DFT results

[PBEsol] B2 ErZn [Pm-3m], +2% uniaxial strain along [110]: near-Fermi-level density of states (DOS, window half-width ≈ 0.2 eV) = 2.392 states/eV per atom, average band velocity magnitude at EF = 1.232 10⁵ m/s, spin polarisation near the Fermi level = -75.03 %, maximum local spin moment = 2.435 μ_B, strain energy per atom = 2.353 meV/atom, tension-positive uniaxial stress = 1.831 GPa
[PBE] CaIn2 [P63/mmc], +1% biaxial strain in the (10-10) plane: near-Fermi-level density of states (DOS, window half-width ≈ 0.2 eV) = 0.168 states/eV per atom